DFT results

compound & space group & system & functional & nearest-neighbour distance d$_{NN}$ of Be (neighbour: P), charge -1 [Å] & distance of the Be atom from the lattice site, charge -1 [Å] \\
\hline
zinc-blende GaP & F-43m & Be on Ga's site & HSE06 & 2.21 & 0.04 \\